* clean C54-TiSi<sub>2</sub>(001) surface, (1,3-cyclohexadiene)(p-cymene)ruthenium adsorbed, 1.57 nm² cell, gas at 10 Pa: transition-state theory on rev-vdW-DF2//r2SCAN+rVV10 (remark: not checked against measurements; the adsorbed molecule has a nearly broken bond; the slab has a lower form) log10 θ<sub>eq</sub> of the intact molecule at 250 °C, neglecting reactions 0.0
* V2B3 (Cmcm), r2SCAN structure, axes c < a < b: LAK average Fermi velocity 4.42 ×10⁵ m/s
* gas-phase dissociative ionization e⁻ + AlCl(NHtBu) → Al(NHtBu) + Cl⁺ + 2 e⁻: B2GP-PLYP-D3(BJ)//ωB97X-D3(BJ) (remark: not checked against measurements) 0 K thermochemical threshold energy 16.24 eV
* OH-terminated amorphous Al<sub>2</sub>O<sub>3</sub> (7.2 OH nm⁻²), surface Al atom (bonded to 5 O, and to O of the adsorbate; 1.8 Å below the adsorbate-free surface's top heavy atom) beside intact adsorbed Ti(OMe)4, coverage 0.90 per nm²: PBEsol ΔSCF on r2SCAN+rVV10 geometries (remark: its lab check passed, but had no case like this; one small patch, and a learned potential made the glass; the surface is metastable, as it has a lower form; its calibration, in a metal, may not carry over) Al 2p3/2 XPS peak position on a binding-energy scale zeroed at the adsorbate-free surface's vacuum level and calibrated with one measured line 79.65 eV